Calculated properties

Calculations on a surface Ru atom (bonded to 6 Al and 4 Ru, and to F of the adsorbate; 0.1 Å above the adsorbate-free surface's top heavy atom) beside reacted SiMe3F (split into C2H6FSi (on Ru) and CH3 (on Ru)) on bare RuAl(110) (coverage 1.00 per nm²) with RPBE ΔSCF on r2SCAN+rVV10 geometries (remark: its lab check passed, but had no case like this; other products may be lower) yield a Ru 3d5/2 BE shift from the substrate signal of 0.04 eV.